Simulation summary

Task: estimate the DFT (r2SCAN) result for K2Ni3S4 (Fddd, #70).
Answer: optical dielectric constant 6.44, ε0 − ε∞ 3.18, refractive index (RI) 2.54, n_max − n_min 0.615, sub-gap reflectivity R 0.189 and electronic polarisability 28.9 Å³ per formula unit

Q: What does r2SCAN+U and HSE06 give for MgNiO2 (I41/amd, #141)?
A: The optical dielectric constant is 3.98, the ε0 − ε∞ is 6.31, the refractive index (RI) is 1.99, the n_max − n_min is 0.081, the sub-gap reflectivity R is 0.110 and the electronic polarisability is 4.37 Å³ per formula unit.

Q: What does hybrid DFT (HSE06) give for Ba2Zn2B6O13 (P-1, #2)?
A: The optical dielectric constant is 2.73, the refractive index (RI) is 1.65, the n_max − n_min is 0.095, the sub-gap reflectivity R is 0.060 and the electronic polarisability is 24.5 Å³ per formula unit.

Q: What does hybrid DFT (HSE06) give for NiSbBO5 (C2/c)?
A: The optical dielectric constant is 3.75, the refractive index (RI) is 1.94, the n_max − n_min is 0.110, the sub-gap reflectivity R is 0.102 and the electronic polarisability is 9.11 Å³ per formula unit.

Q: What does hybrid DFT (HSE06) give for uranium dinitride (Fm-3m, #225)?
A: The optical dielectric constant is 14.9, the refractive index (RI) is 3.86, the n_max − n_min is 0.000, the sub-gap reflectivity R is 0.346 and the electronic polarisability is 7.16 Å³ per formula unit.

Task: estimate the r2SCAN and r2SCAN+rVV10 result for 3R-Lu2CCl2.
Answer: optical dielectric constant 6.49, ε0 − ε∞ 14.5, refractive index (RI) 2.55, n_max − n_min 0.777, sub-gap reflectivity R 0.190 and electronic polarisability 15.5 Å³ per formula unit

Q: What does hybrid DFT (HSE06) give for Mg3Ti2O7 (Cmc21)?
A: The optical dielectric constant is 4.32, the refractive index (RI) is 2.08, the n_max − n_min is 0.054, the sub-gap reflectivity R is 0.123 and the electronic polarisability is 15.2 Å³ per formula unit.

Q: What does hybrid DFT (HSE06) give for Ba3SrCa2Te6 (C2/m)?
A: The optical dielectric constant is 5.52, the refractive index (RI) is 2.35, the n_max − n_min is 0.014, the sub-gap reflectivity R is 0.162 and the electronic polarisability is 65.8 Å³ per formula unit.